First-principles data

| compound | symmetry | case | theory | remark | result |
|---|---|---|---|---|---|
| TaMoSe2Te2 | P-6m2 | +1.2% [1-100] uniaxial strain | rev-vdW-DF2 | - | mean transverse strain -0.329 % |
| ordered Ta0.6Nb0.4Ru | P4/mmm | (110) plane strained biaxially by -2% | PET-MAD-S 1.6 (machine-learned potential) | doubtful: it relaxed to a cell whose proportions differ from the given one's by over 8% | energy relative to the unstrained cell 9.866 meV/atom; mean in-plane stress, positive in tension -5.439 GPa |
| In4Te2SeS | I-4m2 | - | PBE+D3(BJ) | - | density of states within about 0.2 eV of the Fermi level 0.420 states/eV per atom |
| BiSbTe2 | P3m1 | -3.6% biaxial strain in the (0001) plane | PBE+D3(BJ) | without LO-TO splitting | highest zone-center phonon frequency 171 cm⁻¹ |
| ZrTi3Si4 | Pmm2 | - | MACE-MPA-0 (machine-learned potential) | without LO-TO splitting | highest zone-center phonon frequency 368 cm⁻¹ |
| ZrTiSiGe | Pm | (001) plane strained biaxially by +1.5% | DFT-PBEsol | - | longest distance from Zr to its first shell of neighbours 2.906 Å; strain normal to the (001) plane -1.288 % |
| Sc2RuFeO6 | R3 | - | DFT-PBEsol | - | density of states within about 0.2 eV of the Fermi level 0.563 states/eV per atom; spin polarisation near the Fermi level 37.13 %; largest spin moment on one atom 3.539 μB |
| V2WCN2 | Amm2 | (001) plane strained biaxially by +3% | DFT-PBEsol | - | lattice constant a 2.796 Å; lattice constant b 2.882 Å; lattice constant c 14.17 Å; density 9.476 g/cm³; mean distance to the nearest neighbour 2.105 Å; shortest distance from V to its first shell of neighbours 2.082 Å |
| double perovskite Cs2CuBiCl6 | - | - | hybrid DFT (HSE06) | - | calculated band gap 2.13 eV |
| C54 TiGe2 | Fddd | - | DFT-PBE | - | density of states within about 0.2 eV of the Fermi level 0.357 states/eV per atom |
| HfZrTi2Si4 | Pmmm | - | PET-MAD-S 1.6 (machine-learned potential) | - | volume 16.1 Å³ per atom |
| LiMg5O3F5 | R3m | - | vdW-DF2 | doubtful | hole mass (harmonic mean over directions) 1.843 m_e |